We ran DFT (r2SCAN) on OsY<sub>2</sub>C<sub>2</sub> (space group Pnma, No. 62) and found that its crystallographic density D<sub>x</sub> is 8.04 g cm⁻³, its formation energy ΔE<sub>cp</sub> relative to the most competing phases is -23 meV/atom, its cohesive energy is 6.81 eV/atom and its N(E<sub>F</sub>) is 0.49 per eV per atom. When WVSe<sub>4</sub> (space group P-6m2, No. 187) is calculated with r²SCAN+rVV10, the crystallographic density D<sub>x</sub> is 7.40 g cm⁻³, the formation energy ΔE<sub>cp</sub> relative to the most competing phases is 4 meV/atom, the cohesive energy is 4.75 eV/atom and the N(E<sub>F</sub>) is 0.07 per eV per atom.